Simulation summary

According to r²SCAN on HSE06 geometries, substitutional copper on the zinc site (Cu_Zn) in ZnO (+1 charge state, S = 1, near-C1 symmetry) has a net spin on all the Cu atoms of 0.90 electrons, a net spin on all the O atoms of 1.00 electrons and a net spin on all the Zn atoms of 0.11 electrons.
At the PBEsol on HSE06 geometries level, substitutional copper on the silicon site (Cu_Si) in quartz (SiO2) (No. 154) (q = -2, S = 1/2, approximately C2 symmetry) shows a net spin on all the Cu atoms of 0.67 electrons, a net spin on all the O atoms of 0.31 electrons and a net spin on all the Si atoms of 0.02 electrons.
At the r²SCAN on HSE06 geometries level, substitutional copper on the zirconium site (Cu_Zr) in monoclinic ZrO2 (No. 14) (+1 charge state, S = 1, near-C1 symmetry) (remark: a lower, rearranged state exists) shows a net spin on all the Cu atoms of 0.04 electrons, a net spin on all the O atoms of 2.03 electrons and a net spin on all the Zr atoms of -0.06 electrons.